Computed values

Pb5Se7 (C2/m), on the lattice of Sn5Se7 by LDA -> electronic DOS in a window of about ±0.4 eV centered on the Fermi energy 0.472 states/eV per atom
beta-AgMgSb (P4/nmm, no. 129) by LDA -> electronic DOS in a window of about ±0.4 eV centered on the Fermi energy 0.344 states/eV per atom
tetragonal RuCo2NiSi8 (P4/mmm, no. 123), +2% biaxial strain in the (001) plane by r²SCAN -> electronic DOS in a window of about ±0.4 eV centered on the Fermi energy 0.347 states/eV per atom, avg. in-plane stress (+ = tension) 2.544 GPa
RuGe2 (I4/mcm) by HSE06 -> electronic DOS in a window of about ±0.4 eV centered on the Fermi energy 0.377 states/eV per atom, arithmetic mean of the Voigt and Reuss shear moduli 86.16 GPa, Hill-averaged Young's modulus 222.8 GPa, elastic stiffness constant C11 307.7 GPa, elastic stiffness constant C12 125.5 GPa, elastic stiffness constant C13 106.0 GPa
tetragonal Pd3PtAg2Ga2 (I4mm, no. 107) by r²SCAN -> electronic DOS in a window of about ±0.4 eV centered on the Fermi energy 0.271 states/eV per atom, highest Γ-point phonon frequency of the simulation cell 222.4 cm^-1, ΔH_mix relative to Pt2AgGa (P4/mmm) and Pd2AgGa (P4/mmm) -5.691 meV atom⁻¹
Sr2YScPt4Zn2 (C222) by HSE06 -> electronic DOS in a window of about ±0.4 eV centered on the Fermi energy 0.435 states/eV per atom, arithmetic mean of the Voigt and Reuss shear moduli 27.09 GPa, Hill-averaged Young's modulus 73.24 GPa, highest Γ-point phonon frequency of the simulation cell 233.4 cm^-1, ΔH_mix relative to SrScPt2Zn (I-4m2) and SrYPt2Zn (I-4m2) 2.741 meV atom⁻¹, VRH Poisson's ratio 0.352
Hf5ScRu4Ga2 (I4/mmm) by r²SCAN+D3(BJ) -> electronic DOS in a window of about ±0.4 eV centered on the Fermi energy 0.461 states/eV per atom, ΔH_mix relative to Sc3Ru2Ga (P4/mmm) and Hf3Ru2Ga (P4/mmm) -18.46 meV atom⁻¹
orthorhombic VRh (Cmcm, no. 63) by PBEsol -> electronic DOS in a window of about ±0.4 eV centered on the Fermi energy 0.935 states/eV per atom, arithmetic mean of the Voigt and Reuss shear moduli 104.0 GPa, Hill-averaged Young's modulus 274.6 GPa, VRH Poisson's ratio 0.321, speed of sound (longitudinal, polycrystalline) 6.391 km/s, vt (polycrystal) 3.281 km/s
orthorhombic BaNiSO (Cmcm, no. 63) by HSE06 -> electronic DOS in a window of about ±0.4 eV centered on the Fermi energy 0.285 states/eV per atom
rhombohedral ordered TiW0.25Mo0.75C (R3m, no. 160) by r²SCAN+SOC -> electronic DOS in a window of about ±0.4 eV centered on the Fermi energy 0.673 states/eV per atom
tetragonal PbGeTe4 (I422, no. 97) by AM05 -> electronic DOS in a window of about ±0.4 eV centered on the Fermi energy 0.269 states/eV per atom, highest Γ-point phonon frequency of the simulation cell 155.1 cm^-1
monoclinic BaCaAgAuBi2 (C2/m, no. 12) by r²SCAN -> electronic DOS in a window of about ±0.4 eV centered on the Fermi energy 0.076 states/eV per atom
hexagonal Ca3As2P (P-62m, no. 189), +0.75% uniaxial strain along [0001] by PBEsol -> electronic DOS in a window of about ±0.4 eV centered on the Fermi energy 0.113 states/eV per atom, strain energy per atom 0.388 meV atom⁻¹, uniaxial stress σ (positive in tension) 0.608 GPa
Ir4Ni2AlIn5 (I4/mmm) by r²SCAN -> electronic DOS in a window of about ±0.4 eV centered on the Fermi energy 0.318 states/eV per atom
orthorhombic ordered Ba2In1.5Ga1.5Si (Imm2, no. 44) by LDA -> electronic DOS in a window of about ±0.4 eV centered on the Fermi energy 0.558 states/eV per atom
orthorhombic MnCu2Al3 (Cmmm, no. 65) by PBEsol -> electronic DOS in a window of about ±0.4 eV centered on the Fermi energy 0.495 states/eV per atom, arithmetic mean of the Voigt and Reuss shear moduli 63.79 GPa, Hill-averaged Young's modulus 164.7 GPa, highest Γ-point phonon frequency of the simulation cell 365.2 cm^-1, max. atomic spin moment ms 1.209 μ_B, VRH Poisson's ratio 0.291